Calculations on gaseous Cu(OMe)2⁺ (triplet, cation of: dimethoxocopper) with ωB97X-D3(BJ) (remark: a ground state's spin is unsure) yield a zero-point energy of 2.141 eV.